Simulation summary

r2SCAN run on a-InGaZnO (In:Ga:Zn = 1:4:1), O atom (bonded to 3 Ga at 1.88 to 2.02 Å), defect-free, melt-quenched sample 1 (remark: such values missed their lab check; a learned potential made the glass) finished: quadrupole coupling C_Q of ¹⁷O = 4.50 MHz, field-gradient asymmetry η = 0.46
LDA run on o-Hf0.75Zr0.25O2 (Pca2₁, polar) with 1.56% of O sites vacant and uncompensated, σ = 0, Hf24Zr8O63 SQS (one configuration), monodomain, direction 1 = longest axis, direction 3 = +P defined from the fluorite structure (remark: not checked against measurements) finished: piezoelectric constant d33 = -3.5 pm/V, piezoelectric constant d31 = -0.9 pm/V, piezoelectric constant d32 = -2.0 pm/V, piezoelectric constant d15 = -1.6 pm/V, piezoelectric constant d24 = 7.8 pm/V, piezoelectric constant d33,f of a clamped film (along c) = -4.56 pm/V
B2GP-PLYP-D3(BJ)//ωB97X-D3(BJ) run on Co(SiCl3)(CO)(g) dissociating to Co(SiCl3)(g) and CO(g) (remark: not checked against measurements) finished: bond dissociation energy at 0 K = 1.53 eV
r2SCAN run on P21/c monoclinic phase of ZrO2 with Al dopants at 6.25% of cation sites and charge-neutralizing O vacancies at 1.56% of sites, on a (111) polar-phase template at +3% epitaxial strain, in its own energetically favored orientation, one Zr30Al2O63 quasirandom configuration (remark: not checked against measurements) finished: shortest edge of the pseudocubic cell = 5.016 Å, middle edge of the pseudocubic cell = 5.180 Å, longest edge of the pseudocubic cell = 5.321 Å
r2SCAN+rVV10 run on Ti adatom on a free-standing 1T-PtSe2 monolayer containing a single top-layer Se vacancy, at its adsorption site for approach from above finished: Bader charge of Ti = 1.52 e, Hirshfeld moment of Ti = 0.00 μB, net spin moment = 0 μB, shortest Ti-Pt distance = 2.41 Å
LAK + Landauer transport run on C_i at the asymmetric 64° GB (8 -9 1 12)/(3 2 -5 -18), hcp Ru, position 101 in the MLIP stability order of 106 sites (most stable = 1), coverage of 0.8 solute atoms per nm² (remark: the same calculation in r2SCAN missed its lab check on pure metals' clean boundaries) finished: specific resistance added to the clean boundary's = 0.062 fΩ m², specific resistance = 0.760 fΩ m², mean electron reflection probability (incident from the (8 -9 1 12) grain) = 55.9 %, mean electron reflection probability (incident from the (3 2 -5 -18) grain) = 57.8 %, Landauer conductance per area = 0.7476 ×10¹⁵ S/m²
RPBE//rev-vdW-DF2 run on platinum dialuminide (PtAl2) (Fm-3m), (111) surface, outer planes as cut: Al/Pt/Al/Al at depths of 0.0/0.9/1.7/3.4 Å (remark: not checked against measurements) finished: work function = 4.01 eV
r2SCAN+rVV10 run on amorphous SiBCN with 8% H (modelled as Si28B24N54C8H10), reaction B-C + NH3 → B-NH2 + H-C of one molecule with one B-C bond, at one 1.55 Å bond picked as typical, with the attacked B bonded to 2 N and 1 C, and the leaving C to 2 B and 2 Si at angles of 99°, 111° and 118° to the bond, at the transition state (remark: the glass is a bond-switching model) finished: Bader charge of the attacked B = 2.26 e, Bader charge of the leaving C = -2.45 e, Bader charge of the molecule's N = -1.55 e, Bader charge of the transferred H = 0.31 e
scalar-relativistic r2SCAN run on pair of neutral Pd and Ag atoms in vacuum, screened-to-unscreened ratio of the internuclear potential, for the lowest state found (remark: not checked against measurements) finished: screening function (1.4 Å apart) = 0.00178, screening function (1.5 Å apart) = 0.00121, screening function (1.6 Å apart) = 0.000795, screening function (1.8 Å apart) = 0.000299, screening function (2 Å apart) = 5.59e-05, screening function (2.2 Å apart) = -5.97e-05
scalar-relativistic r2SCAN run on pair of neutral F and S atoms in vacuum, lowest-energy electronic state found finished: highest occupied orbital energy (0.1 Å apart) = -2.76 eV, highest occupied orbital energy (0.125 Å apart) = -2.91 eV, highest occupied orbital energy (0.15 Å apart) = -3.16 eV, highest occupied orbital energy (0.2 Å apart) = -3.68 eV, highest occupied orbital energy (0.25 Å apart) = -4.03 eV, highest occupied orbital energy (0.3 Å apart) = -4.19 eV
HSE06 on r2SCAN geometries run on amorphous In-Ga-Zn oxide (In:Ga:Zn = 2:2:1), In atom (bonded to 6 O; 3.91 Å from the defect) at interstitial H (charge +1; as a hydroxyl; nearest metals Ga at 2.4 Å, Zn at 2.5 Å, Ga at 2.5 Å, Ga at 2.8 Å and In at 2.9 Å) (remark: such values missed their lab check, which had only other elements; a learned potential made the glass; includes a lasting rearrangement of the glass; the sign means little, as η is near 1) finished: quadrupole coupling C_Q of ¹¹⁵In = -126 MHz
r2SCAN+rVV10 run on a free-standing (100) film of 6 cation layers cut from monoclinic (P21/c) HfO2, with 2 × (O replaced by 2 F) on each face per 27 Å² cell (remark: not checked against measurements; the k-mesh can miss a band edge) finished: electron affinity (from the bulk band edge, mean of both faces) = 3.00 eV